Calculated properties

Formula & Space group & Case & Theory & Zr-O bond length (most elongated bond of this type) under a shear strain of 0% [Å] & Zr-O bond length (most elongated bond of this type) under a shear strain of 1.4% [Å] & Zr-O bond length (most elongated bond of this type) under a shear strain of 3.5% [Å] & Zr-O bond length (most elongated bond of this type) under a shear strain of 5.2% [Å] & Zr-O bond length (most elongated bond of this type) under a shear strain of 6.1% [Å] & Zr-O bond length (most elongated bond of this type) under a shear strain of 7% [Å] \\
\hline
ZrO₂ & Pca2₁ & polar orthorhombic structure, axes b < c < a, in shear on (001) along [010], other stresses relaxed & DFT-r2SCAN & 2.263 & 2.276 & 2.299 & 2.322 & 2.335 & 2.348 \\